Computed values

LDA run on TaBGe₂ (P3m1) finished: formation energy = 0.3 eV/atom
GGA-PBEsol run on Mn₃ZnMgLiO₈ (R3m), -1.5% isotropic strain within the (0001) plane finished: density of states within about 0.4 eV of the Fermi level = 0.213 states/eV per atom, spin polarisation near the Fermi level = -88.57 %, largest spin moment on one atom = 2.182 μB, energy relative to the unstrained cell = 4.903 meV/atom, mean in-plane stress, positive in tension = -5.043 GPa
SevenNet-l3i5 (machine-learned potential) run on NbTaO₅ (P2/m), [010] axis strained uniaxially by -0.75% finished: volume = 18 Å³/atom
r²SCAN run on NaFeSn2F11 (C2/m) finished: largest spin moment on one atom = 3.740 μB
MACE-MPA-0 (machine-learned potential) run on CdZnO2 (P3m1), +4.5% shear strain between [0001] and [1-100] finished: energy relative to the unstrained cell = 1.621 meV/atom, shear stress = 0.779 GPa
HSE03 run on SnZrS₂Se₂, 2D form finished: computed smallest direct gap = 1.456 eV
r²SCAN run on CaLa2TiO6 (P21/c) finished: computed smallest direct gap = 3.790 eV
MACE-MPA-0 (machine-learned potential) run on Ru₂NbTi (P4/mmm) finished: shear modulus (Hill average) = 72.47 GPa, Young's modulus (Hill average) = 196.0 GPa, elastic constant C11 = 363.5 GPa, elastic constant C12 = 119.2 GPa, elastic constant C13 = 175.3 GPa, elastic constant C33 = 326.1 GPa